| Crystal | Space group | Theory | Result |
|---|---|---|---|
| KLiBeH4 | Pnma | r2SCAN | mean reaction energy for full H2 release 1.29 eV per molecule; total releasable H2 content by weight 6.82 % |
| LiMgH3 | R3c | r2SCAN | mean reaction energy for full H2 release 1.08 eV per molecule; total releasable H2 content by weight 8.82 % |
| LiMgAlH6 | P321, #150 | r2SCAN | mean reaction energy for full H2 release 0.63 eV per molecule; total releasable H2 content by weight 9.41 % |
| Rb2KMg3H9 | P6_3/mmc, #194 | r2SCAN | mean reaction energy for full H2 release 1.15 eV per molecule; total releasable H2 content by weight 3.11 % |
| BaMgH4 | Cmcm | r2SCAN | mean reaction energy for full H2 release 1.45 eV per molecule; total releasable H2 content by weight 2.43 % |
| tetragonal NaAlH4 | - | r2SCAN+rVV10 | mean reaction energy for full H2 release 0.66 eV per molecule |
| LiCaLaH6 | P3 | r2SCAN | mean reaction energy for full H2 release 1.91 eV per molecule; total releasable H2 content by weight 3.15 % |
| Li2NbH6 | P-62m, #189 | r2SCAN | mean reaction energy for full H2 release 0.96 eV per molecule; total releasable H2 content by weight 5.36 % |
| K2NiH5 | P4/mmm, #123 | r2SCAN | mean reaction energy for full H2 release 0.88 eV per molecule; total releasable H2 content by weight 3.55 % |
| Ca2RuH6 | Fm-3m, #225 | r2SCAN | mean reaction energy for full H2 release 2.14 eV per molecule; total releasable H2 content by weight 3.23 % |
| LiFeAlH6 | P63 | r2SCAN | mean reaction energy for full H2 release 0.49 eV per molecule; total releasable H2 content by weight 6.31 % |